{"formula": "freestanding HfO2 membrane with (101) faces and 8 cation layers, derived from the polar oIII polymorph (Pca2_1)", "case": "polar axis c, with 2 × (F⁻ added on the positive face and O replaced by F on the negative face) per 36 Å² cell", "xc": "r2SCAN+rVV10", "remark": "not checked against measurements; includes the effect of the field from its faces' net charge; it may have no barrier to the lower form; only metastable", "excess normal force per unit width per face along the 5.01 Å cell edge (positive in tension) [N/m]": 0.78, "magnitude of the excess shear stress per face along the 5.01 Å cell edge [N/m]": 0.08}